[WC] KCdF3 in Pm-3m, on the lattice of KZnF3: Poisson's ratio from the Hill-averaged bulk and shear moduli = 0.428
[optB88-vdW] cubic SrSnO3 in Pm-3m: Poisson's ratio from the Hill-averaged bulk and shear moduli = 0.226, vL (polycrystal) = 6.515 km/s, transverse wave speed cT in a polycrystalline solid = 3.877 km/s, Debye temperature from elastic wave velocities = 530.3 K
[r2SCAN] cubic perovskite BaNbO3: Poisson's ratio from the Hill-averaged bulk and shear moduli = 0.277, vL (polycrystal) = 6.849 km/s, transverse wave speed cT in a polycrystalline solid = 3.801 km/s, Debye temperature from elastic wave velocities = 525.7 K
[PBEsol] Sc3BBi in Pm-3m: Poisson's ratio from the Hill-averaged bulk and shear moduli = 0.189, vL (polycrystal) = 5.402 km/s, transverse wave speed cT in a polycrystalline solid = 3.345 km/s, Debye temperature from elastic wave velocities = 405.6 K